Computed values

Q: What does r2SCAN+rVV10 give for Mg4Te3S (P3m1)?
A: The total magnetic moment per atom is 0.00 μB/atom.